First-principles data

At the r2SCAN meta-GGA level, trigonal Ca2In2S5 (No. 164) shows a volume of 25.5 Å³ per atom.

At the r²SCAN+rVV10 level, triclinic Ca2Bi10O17 (No. 1) shows a formation energy of -1.59 eV per atom.

According to r2SCAN meta-GGA, hexagonal Dy6TlSi2 (No. 189) (remark: 4f levels left out) has a theoretical band gap of 0.00 eV.

According to r²SCAN+rVV10, MnP-type ZrTe (Pnma) has a density of 7.42 g/cm³, an energy above competing phases of 32 meV/atom, a cohesive energy of 5.28 eV/atom and a states at Fermi level of 0.37 per eV per atom.

According to r²SCAN with the coupling to phonons, Ti2InC MAX phase has a Sommerfeld coefficient γ in r2SCAN of 2.97 mJ/(mol K²).

At the r2SCAN meta-GGA level, the (10-10) surface of MgMn2As2 (P-3m1) shows a surface energy of 1.09 J/m².

According to r2SCAN meta-GGA, aluminate sodalite Sr4Al6O12S has a theoretical band gap of 3.77 eV.

At the r2SCAN meta-GGA level, CsErO2 (P63/mmc) shows a formation energy of -2.94 eV per atom.

At the r2SCAN meta-GGA level, triclinic K2GeSe3 (No. 2) shows a net magnetic moment of 0.00 μB per atom.

According to r2SCAN meta-GGA, tetragonal Na4HgIn3 (No. 115) has a volume of 23.9 Å³ per atom.

At the r²SCAN+rVV10 level, tetragonal ZrSnTe (No. 129) shows a theoretical band gap of 0.00 eV.

At the r²SCAN+rVV10 level, the (310) surface of Y5CdTe4 (I4/m) shows a surface energy of 0.67 J/m².